First-principles data

Task: estimate the PBEsol result for a (110) slab of InGaBi<sub>2</sub> (I-42d, No. 122) (6.9-Å-thick slab).
Answer: surface energy 0.38 J m-2

Task: estimate the HSE12s result for a Hg-on-Zn substitution (Hg<sub>Zn</sub>) in SrPtCuZn (R3m, No. 160) (1/8 substitution) (remark: doubtful).
Answer: DOS near E<sub>F</sub> (about ±0.4 eV) 0.325 states/eV per atom

Q: What does PBEsol give for a (101) slab of tetragonal U<sub>3</sub>Si (9.7-Å-thick slab)?
A: The work function is 3.61 eV.

Q: What does r²SCAN give for a (100) slab of LaAuZn<sub>2</sub>In (I-4m2, No. 119) (8.7-Å-thick slab)?
A: The work function is 3.78 eV.